Calculated properties

The (10-10) surface of hexagonal Zr$_{2}$Si (dizirconium silicide) (P-62m, No. 189) (film 12.7 angstroms in thickness) was studied in r2SCAN+SOC, where its density of states within about 0.2 eV of the Fermi energy equals 0.823 states/eV per atom.